Calculated properties

crystal	symmetry	case	theory	remark	result	experimental value
lead iodide PbI2	P2_1/c, No. 14	-	HSE06 hybrid DFT	-	calculated smallest valence-to-conduction band separation at the same k-point 2.88 eV	PbI2 (hexagonal, P-3m1): band gap 2.57 eV
lead lanthanum copper sulfide PbLaCuS3	Cmcm, No. 63	-	r2SCAN meta-GGA	-	ε∞ (r2SCAN) 8.38	-
barium silver lead phosphide Ba4AgPbP	P4/mmm, No. 123	-	DFT (PBEsol)	-	net spin moment 0.00 μB/atom	-
cesium lanthanum oxide CsLaO2	P6_3/mmc, No. 194	-	r2SCAN meta-GGA	without LO-TO splitting	maximum zone-center phonon frequency (no LO-TO splitting) 431 cm^-1	-
Hg2BOF3	Cm, No. 8	-	r2SCAN+rVV10	-	average volume per atom 16.6 A^3/atom	-
Be2AlAsSe2	Pmn21	-	r2SCAN+rVV10	-	minimum directional electron effective mass 0.24 m0; largest principal value of the conduction-band effective mass tensor 0.78 m0; conduction-band density of states effective mass 0.40 m0; interband spacing to the next-higher band at the electron band edge 1.32 eV; minimum interband spacing to the next-higher band over near-edge electron states 1.15 eV; minimum eigenvalue of the hole effective-mass tensor 0.17 m0	-
Ca4Rh3CuH12	Im-3m	-	r2SCAN meta-GGA	-	net spin moment 0.00 μB/atom	-
Ba2Pt intermetallic	R-3m, No. 166	-	r2SCAN meta-GGA	-	net spin moment 0.00 μB/atom	-
K3SbSeS3	R3c, No. 161	-	HSE06 hybrid DFT	-	calculated smallest valence-to-conduction band separation at the same k-point 3.12 eV	-
YZnSn intermetallic	P6_3/mmc, No. 194	-	r2SCAN meta-GGA	-	formation energy per atom -0.69 eV/atom	-
CsK2PdH3	P4/mmm	-	r2SCAN meta-GGA	-	average volume per atom 23.1 A^3/atom	-
Li4PdPt3 intermetallic	P-6m2, No. 187	-	r2SCAN meta-GGA	-	spectral bandwidth of optical hyperbolicity 1.48 eV; chroma in the L*a*b* color space 4; perceptual lightness L* 81; a* 0.00; b* value 4; lowest of the three principal plasma energies 3.33 eV	-
YbGa intermetallic	Pm-3m, No. 221	-	DFT (PBEsol)	-	smallest principal value of the phonon-limited resistivity tensor at 300 K 18.24 μΩ-cm; electrical resistivity anisotropy ratio (max/min) 1.00; Ziman resistivity ρe-ph at T = 77 K 3.70 μΩ-cm; phonon-limited TCR at 300 K 0.346 % per K; Drude scattering time τ at 300 K 13.2 fs; ħω_p (PBEsol) 4.51 eV	-
magnesium aluminum antimonide MgAl4Sb5	I-4, No. 82	-	r2SCAN+rVV10	-	average volume per atom 29.9 A^3/atom	-
scandium lead telluride Sc2PbTe	P-6m2, No. 187	wavelength: 633, thickness: 10	r2SCAN+rVV10, for the best-conducting or the mean polarisation	-	ħω_p of the lowest plasmon (most conductive polarisation or polarisation average) 15.08 eV	-
lithium palladium hydride LiPd2H	R-3m, No. 166	-	r2SCAN meta-GGA	-	formation energy per atom -0.20 eV/atom	-
samarium bismuth vanadium oxide SmBiV2O8	I-4m2, No. 119	-	DFT (PBEsol)	without LO-TO splitting	maximum zone-center phonon frequency (no LO-TO splitting) 924 cm^-1	-
Hg4OHCl3	Pm, No. 6	-	HSE06 hybrid DFT	-	calculated smallest valence-to-conduction band separation at the same k-point 3.50 eV	-
CdB21N21	P3	-	r2SCAN+D4	-	mass density 2.09 g/cm^3; energy above the convex hull of competing phases 38 meV per atom	-
TiAu2Zn intermetallic	P4/mmm, No. 123	-	r2SCAN meta-GGA	-	mass density 12.61 g/cm^3; cohesive energy (E_coh) 3.53 eV/atom; DOS at EF 0.419 per eV per atom	-
potassium copper titanium sulfide K2Cu2TiS4	P4_2/mcm, No. 132	-	Boltzmann equation in r2SCAN	-	κl,avg (300 K, phonon BTE, r2SCAN) 1.85 W m⁻¹ K⁻¹	-
InYSb2O8	P2/c, No. 13	-	r2SCAN meta-GGA	-	electron band mass 0.33 m0	-
Ti2SiC	P6_3/mmc, No. 194	-	DFT (PBEsol)	-	average volume per atom 12.6 A^3/atom	-
calcium zinc antimonide CaZnSb2	P4/nmm, No. 129	-	r2SCAN+rVV10	-	net spin moment 0.00 μB/atom	-